At the rev-vdW-DF2 level, TiF2 adsorbed on the Si-terminated C54-TiSi2(111) surface precovered with 8.8 Si atoms/nm² (1.36 nm² of surface per periodic cell) shows a closest Ti(ads)–Si(surf) contact of 2.63 Å and a length of the longest Ti-F bond within the adsorbed species of 1.80 Å.
According to rev-vdW-DF2, the Si-terminated TiSi(210) slab with Ti(CH3) adsorbed (bulk axes b < c < a) has a closest Ti(ads)–Si(surf) contact of 2.38 Å, a shortest titanium-titanium bond from adsorbate to surface of 2.88 Å, a closest C(ads)–Ti(surf) contact of 2.41 Å, a r(Ti–C) within the adsorbate of 2.10 Å and a length of the longest C-H bond within the adsorbed species of 1.12 Å.